Simulation summary

At the LAK on r2SCAN geometries level, an O atom (bonded to 1 In and 2 Ga; 3.47 Å from the defect) at interstitial H (charge -1; as a hydroxyl; nearest metals Ga at 2.4 Å, Ga at 2.6 Å, In at 2.7 Å, Ga at 2.9 Å and In at 2.9 Å) in amorphous In-Ga-O with In:Ga = 1:2 (remark: such values missed their lab check; a learned potential made the glass; metals trap two of the electrons, and in HSE06 such forms are almost never as stable as charge +1; includes a lasting rearrangement of the glass) shows a ¹⁷O C_Q of 5.83 MHz.

At the DFT-PBEsol level, H diffusion along the coincidence interface of Ru(0001) with Ti(0001) (matched at 16:13 surface cells, rotated by 13.9°, Ti strained by 2.2% and 2.2%) (remark: the same calculation in r2SCAN missed its lab check; an idealized interface; the defect probably lies lower away from the interface) shows an energy difference between interstitial H and the most stable state of H there of 0.00 eV.

At the DFT-r2SCAN level, a freestanding 0.61-nm-diameter nanowire oriented along the [111] direction of TaC in No. 225 (20 atoms per repeat, as Ta10C10) (remark: magnetic here, unlike the bulk, perhaps spuriously) shows a maximum magnetic moment per atomic site of 0.31 μB, a lowest site magnetic moment (largest moment taken as positive) of -0.01 μB and a sum of local magnetic moments per 20-atom cell of 1.82 μB.

At the r2SCAN+rVV10 level, the band of the bend of OH bonded to Mo and two Zr (mixed with the bend of OH bonded to two Zr; the higher in wavenumber of 2 such; one mode per cell) at the reacting site after the step O-H* + MoO2Cl2 → O-MoO2Cl* + HCl on hydroxylated monoclinic ZrO2(001), with 7.5 bridging OH per nm² (1.1 nm² cell) (remark: the product may have lower forms) shows a contribution of the assigned motion to the band of 69 %.

At the rev-vdW-DF2 level, SiH3 on Si-precovered (14.8 nm⁻²), Si-terminated Mo3Si(110) (1.35 nm² cell) (remark: the surface itself rearranges; the layer has a lower arrangement that the search missed) shows a nearest-neighbor distance from adsorbate Si to surface Si of 2.36 Å and a length of the longest Si-H bond within the adsorbed species of 1.50 Å.

According to RPBE at r2SCAN's lattice, interstitial hydrogen complexed with silicon at the boron position in BN in No. 216 (charge 0, C3v symmetry) has a d(Si–H) at the defect of 1.427 Å.

According to DD-PBE0, a-InGaZnO (In:Ga:Zn = 5:1:3) with one O atom replaced by F (at an O site originally bonded to Zn at 1.90 Å, Zn at 2.10 Å, In at 2.11 Å, In at 2.15 Å) (remark: a learned potential made the glass; not checked against measurements; one site in one model) has a Fermi level, counted upwards from the conduction band minimum, at which the ion takes two electrons and parts into a neutral O vacancy and a distant ion (charge +1) of 0.48 eV.

According to DFT-r2SCAN, a Ga atom (bonded to 4 O; 3.93 Å from the defect) at an O vacancy with one H 2.7 Å away (charge -1; as H on metal; the missing O was bonded to 2 In and 1 Zn; the metals nearest to the vacant site are Zn at 1.7 Å, In at 1.7 Å, In at 2.3 Å, Zn at 3.2 Å and In at 3.3 Å) in low-density amorphous InGaZnO4 (5.53 g/cm³) (remark: not checked against measurements; a learned potential made the glass; metals trap two of the electrons, and in HSE06 such forms are almost never as stable as charge +1; without the cell's charged background, about 0.2 eV higher per unit of positive charge; with the core hole its sign may differ) has an initial-state Ga 1s core-level binding energy shift relative to the Ga average in the defect-free film of 0.16 eV and an initial-state contribution to the Ga 1s binding energy shift, referenced to the same atom with no defect present of -0.18 eV.

At the r2SCAN+rVV10 level, Ba-doped SrTiO3 perovskite (4 Ba replacing Sr per 8 f.u.) (one quasi-random cell, (111) film at 0% biaxial strain, space group Cc, pseudocubic axes a ≤ b ≤ c) (remark: this method missed its lab check; for one orientation of the dopants; the cell is polar, so this may be a frozen ferroelectric's response; r2SCAN+rVV10 missed a lab check of how strain shifts anatase's soft mode; omits the quantum motion that keeps real SrTiO3 non-polar) shows an a-axis soft-mode frequency of 101 1/cm, a polar soft-mode frequency ω_SM along b of 140 1/cm, a frequency of the c-polarised soft phonon of 140 1/cm, a soft-mode share of the a-axis lattice permittivity of 0.23, a Δε_soft/ε_ion along b of 0.11 and a proportion of the ionic dielectric response along c arising from the soft phonon of 0.11.

According to rev-vdW-DF2//r2SCAN+rVV10, the reaction H(g) → H(surface) on initially clean GaAs(110) after adsorption of 13.3 H atoms per nm² (1.35 nm² cell) (remark: r2SCAN+rVV10 missed its lab check on metals; a rebuilt layer, which a real surface needn't reach) has an average reaction energy from zero to this coverage of -2.36 eV.

According to LAK on r2SCAN geometries, an O atom (bonded to 3 In and 1 Zn; 2.80 Å from the defect) at an O vacancy with one H 2.6 Å away (charge -1; as H on metal; the missing O was bonded to 3 In; the metals nearest to the vacant site are In at 1.7 Å, In at 1.8 Å, In at 2.3 Å, In at 3.1 Å and Ga at 3.4 Å) in amorphous In-Ga-Zn oxide (In:Ga:Zn = 2:1:1) (remark: such values missed their lab check; a learned potential made the glass; it may ionize in a larger cell; metals trap two of the electrons, and in HSE06 such forms are almost never as stable as charge +1; the sign means little, as η is near 1) has a ¹⁷O C_Q of -1.05 MHz.

According to harmonic transition-state theory on r2SCAN+rVV10//rev-vdW-DF2, the reaction MoO(acac)2* → MoO(acac)* + acac* on Mo(111) (acac: acetylacetonate) (remark: the same calculation in rev-vdW-DF2 missed its lab check on barriers; the saddle has no imaginary mode on a rigid slab; the barrier may be far too high, as the path may not begin at the reactant's lowest pose; DFT didn't follow the whole path) has a log10 of the forward rate constant in s⁻¹ at 200 °C of 9.6, a log10 of the forward rate constant in s⁻¹ at 300 °C of 10.0, a log10 of the forward rate constant in s⁻¹ at 400 °C of 10.3 and a 300 °C reverse rate constant per site at unit coverages, log10(k/s⁻¹) of 5.5.

At the DFT-PBEsol level, ZnSe in No. 216 (in tension along [110], other stresses relaxed) shows a true stress at 30% elongation of 9.31 GPa.

According to DD-RSH-CAM, tungsten at the titanium position in rhombohedral BaTiO3 in No. 160 (remark: spin-orbit coupling matters here, and is left out; less sure for a partly filled d or f shell) has an E(+2/+1) - E_VBM of 3.75 eV and an E_CBM - E(+2/+1) of 1.44 eV.

According to HSE06 on r2SCAN geometries, an O atom (bonded to 1 In and 2 Ga; 2.69 Å from the defect) at an O vacancy with one H 2.0 Å away (charge -1; as H on metal; the missing O was bonded to 1 In and 2 Ga; the metals nearest to the vacant site are Ga at 1.5 Å, In at 1.6 Å, Ga at 2.3 Å, Ga at 3.3 Å and Zn at 3.6 Å) in amorphous In-Ga-Zn-O (In:Ga:Zn = 1:4:1) (remark: such values missed their lab check; a learned potential made the glass; metals trap two of the electrons, and in HSE06 such forms are almost never as stable as charge +1) has a ¹⁷O C_Q of 4.65 MHz.

According to optB88-vdW//rev-vdW-DF2, adsorbed acetylacetonate decomposing to CH3CCHC(CH3)O* + O* on an Co/Si-terminated CoSi2(110) slab (acac: acetylacetonate) (remark: not checked against measurements) has a ΔE_r (each adsorbed species calculated separately) of -1.24 eV.